{"formula": "SnPd7P2", "sg": "Fmmm", "xc": "r²SCAN", "energy of formation [eV per atom]": -0.53}
{"formula": "Mo2Zn3O9", "sg": "P21/m", "case": "iron at the molybdenum position (FeMo) (site 2 of 2), sublattice concentration 1/4", "xc": "HSE06", "computed widest gap near the Fermi level [eV]": 2.706, "computed gap between filled and empty levels [eV]": 2.706, "net spin moment of the cell [μB]": 2, "largest spin moment on one atom [μB]": 1.542}
{"formula": "GaInSe2", "sg": "P3m1", "case": "neutral gallium monovacancy (VGa) (site 2 of 2), 32-atom host supercell, chemical potentials taken from the elemental phases", "xc": "LDA", "remark": "doubtful: it includes the strain energy of another functional's geometry", "defect formation energy [eV]": 2.24}
{"formula": "BaPd2Ag4", "sg": "I4/mmm", "case": "(100) surface, 3.5 Å film", "xc": "r²SCAN", "mean distance to the nearest neighbour [Å]": 2.846, "distance between the film's outermost nuclei [Å]": 2.738, "shortest distance between two atoms [Å]": 2.738}